With r2SCAN meta-GGA, we obtain for triclinic Al5 As3 Bi1 In1 P2 (P1) (remark: doubtful: it includes the strain energy of another functional's geometry) an energy of mixing from InAl5P2Bi4 and InAl5P2As4 in the Cm structure of 12.02 meV/atom.